Calculated properties

Task: estimate the DD-RSH-CAM result for O vacancy in CsAgO in I4/mmm (remark: further charges may be stable).
Answer: (+1/0) CTL above the VBM 1.91 eV and (+1/0) CTL below the CBM 2.40 eV

Q: What does DFT-HSE06 give for the Ge-Be pair (GeC–BeC) in cubic diamond (carbon)?
A: The (0/−1) CTL above the VBM is 3.62 eV, the (0/−1) CTL below the CBM is 1.68 eV, the (−1/−2) CTL above the VBM is 4.29 eV and the (−1/−2) CTL below the CBM is 1.01 eV.

Task: estimate the DFT-HSE06 result for the F-P pair (F_i–P_N) in gallium mononitride.
Answer: metastable (0/−1) CTL above the VBM 1.22 eV and metastable (0/−1) CTL below the CBM 1.98 eV

Task: estimate the r²SCAN with HSE06 band edges result for Ag vacancy in Ag2MgSnS4 in I-4 (site 2c at 0 0.5 0.25, in the growth that favours it most) (remark: further charges may be stable).
Answer: formation energy (charge +1, Fermi level at VBM) 1.56 eV, formation energy (charge 0, Fermi level at VBM) 1.48 eV and formation energy (charge -1, Fermi level at VBM) 1.68 eV